Calculations on Fe8Ir (space group R-3) (elements: metals) with r²SCAN yield a lowest energy change on exchanging the positions of two dissimilar atoms of 0.03 eV. Calculations on UIrGa$_{5}$ (space group P4/mmm) (elements: metals) with GGA-PBEsol yield a lowest energy change on exchanging the positions of two dissimilar atoms of 2.50 eV. With r²SCAN, we obtain for Fe$_{13}$Si$_{3}$ (space group Pm$\bar{3}$m) a lowest energy change on exchanging the positions of two dissimilar atoms of -0.12 eV. Calculations on LiSiB (space group F$\bar{4}$3m) with HSE06 yield a lowest energy change on exchanging the positions of two dissimilar atoms of 2.54 eV. With r²SCAN, we obtain for ScSi$_{2}$ (space group Cmcm) a lowest energy change on exchanging the positions of two dissimilar atoms of 2.87 eV. Calculations on Fe$_{3}$NiP$_{2}$ (space group Amm2) (elements: metals) with r²SCAN yield a lowest energy change on exchanging the positions of two dissimilar atoms of -0.02 eV. Calculations on VAl10 (space group Fd-3m) with r²SCAN yield a lowest energy change on exchanging the positions of two dissimilar atoms of 2.82 eV. Calculations on Ga8Sb7N (space group F-43m) with r²SCAN yield a lowest energy change on exchanging the positions of two dissimilar atoms of 0.70 eV. Calculations on CsYCdSe$_{3}$ (space group Cmcm) (elements: metals) with HSE06 yield a lowest energy change on exchanging the positions of two dissimilar atoms of 1.54 eV. Calculations on AgCuHgSnSe4 (space group I-4) with r2SCAN+rVV10 yield a lowest energy change on exchanging the positions of two dissimilar atoms of -0.04 eV. Calculations on TiMnGe (space group P$\bar{6}$2m) (elements: metals) with r²SCAN yield a lowest energy change on exchanging the positions of two dissimilar atoms of 1.31 eV. Calculations on K2SnO2 (space group P-1) with r2SCAN+rVV10 yield a lowest energy change on exchanging the positions of two dissimilar atoms of 1.36 eV.